Calculated properties

| compound | space group | functional | result |
|---|---|---|---|
| Na2NpTaN4 | P2/m | DFT (r2SCAN) | distance to the next valence band of its spin 0.48 eV |
| orthorhombic La2AlGe | Amm2, no. 38 | DFT (r2SCAN) | electrons per atom (filled shells, La 5d) 2.1; band centre from the Fermi level (filled shells, La 5d) -1.53 eV; electrons per atom (filled shells, La 4f) 0.1; band centre from the Fermi level (filled shells, La 4f) -1.27 eV; electrons per atom (filled shells, Al 3p) 2.0; band centre from the Fermi level (filled shells, Al 3p) -1.82 eV |
| tetragonal CaPdIn6 | P4/mmm, no. 123 | DFT (r2SCAN) | permittivity at 633 nm (ε1) -7.9; permittivity at 633 nm (ε2) 34 |
| orthorhombic ZrTaP | Pnma, no. 62 | DFT (r2SCAN) | states at the Fermi level 0.45 per eV per atom |
| cubic Sc12Fe6Al | Im-3, no. 204 | DFT (r2SCAN) | net magnetic moment 0.44 μB per atom |
| Ra2CaRuO6 | Fm-3m | DFT (r2SCAN) | states at Fermi level with spin-orbit coupling 0.51 per eV per atom |
| triclinic BaLa3Ti4O12 | P1, no. 1 | r2SCAN+U | bulk modulus 165 GPa |
| La5Zn2Sn5 | C2/m | DFT (r2SCAN) | interband ε2 (0.5 eV) 36; interband ε2 (0.75 eV) 38; interband ε2 (1 eV) 30; interband ε2 (1.25 eV) 24; interband ε2 (1.5 eV) 21; interband ε2 (2 eV) 17 |